Simulation summary

Task: estimate the GGA-PBE result for the (11-20) surface of ZnSiN2 (R3m) (9.3 Å film).
Answer: electron affinity 4.26 eV

Q: What does revPBE+D3(BJ) give for a free-standing 2D crystal of ordered BiSbTe0.5Se2.5 (remark: doubtful: it includes the strain energy of another functional's geometry)?
A: The energy of mixing from BiSbTe3 and BiSbSe3 as such sheets is 20.44 meV/atom.

Q: What does GGA-PBE give for Ta3Nb3C2N4 (Cm)?
A: The volume is 11.8 Å³/atom.

Q: What does DFT-LDA give for 2H-AlP (11-20) (3.9 Å thick film)?
A: The electron affinity is 4.04 eV.

Task: estimate the GGA-PBEsol result for hexagonal Co-Cu compound CoCu (P-6m2).
Answer: density of states within about 0.2 eV of the Fermi level 1.035 states/eV per atom, mean Fermi velocity 3.121 10⁵ m/s, spin polarisation near the Fermi level -67.29 %, largest spin moment on one atom 1.619 μB, shear modulus (Hill average) 72.97 GPa and Young's modulus (Hill average) 194.7 GPa

Task: estimate the GGA-PBEsol result for orthorhombic W-Mo compound WMo2 (Fmmm).
Answer: density of states within about 0.2 eV of the Fermi level 0.540 states/eV per atom and mean Fermi velocity 7.777 10⁵ m/s

Q: What does rev-vdW-DF2 give for a free-standing 2D crystal of monoclinic lead nickel iodide PbNiI4 (C2/m) (N = 2 layers)?
A: The magnetic moment is 0.33 μB/atom.

Task: estimate the DFT-LDA result for orthorhombic sodium silver gallium bromide NaAgGa2Br8 (Amm2) (remark: doubtful: the cell isn't fully relaxed).
Answer: energy of mixing from NaGaBr4 and AgGaBr4 in the Cmcm structure 4.973 meV/atom

When HfO2 (phase not stated) is measured, the electron affinity is 2.7 eV.
Task: estimate the HSE06@PBE result for tetragonal HfO2 (100) (3.6 Å thick film).
Answer: electron affinity 1.67 eV

Q: What does GGA-PBEsol give for marcasite FeTe2 (010) (12.3 Å thick film) (remark: doubtful)?
A: The work function is 4.76 eV.

Task: estimate the HSE03 result for orthorhombic Ti2GeO6 (C222) (remark: doubtful: it includes the strain energy of another functional's geometry).
Answer: energy of mixing from TiO2 and GeO2 in the P6222 structure -18.50 meV/atom

Task: estimate the revPBE result for Bi_{Re} in a sheet of molybdenum rhenium sulfide MoReS4 (+1.6% in-plane biaxial strain, 25% Bi doping).
Answer: density of states within about 0.4 eV of the Fermi level 0.169 states/eV per atom

Task: estimate the GGA-PBE result for a neutral O interstitial in WN (P63mc) (36-atom cell).
Answer: density of states within about 0.4 eV of the Fermi level 0.549 states/eV per atom

Q: What does GGA-PBEsol give for V_{Sb}× in rhombohedral ZnSnAsSb (R3m) (calculated in a cell of 28 atoms)?
A: The mean outward shift of the defect site's first shell of neighbours is -0.242 Å and the largest shift of a host atom is 0.493 Å.

Q: What does WC give for hexagonal Co-Ag compound CoAg (11-20) (P-6m2) (6.7 Å thick film)?
A: The magnetic moment is 0.85 μB/atom.

Task: estimate the HSE result for zinc-blende CdO (110) (9.0 Å thick film).
Answer: electron affinity 4.94 eV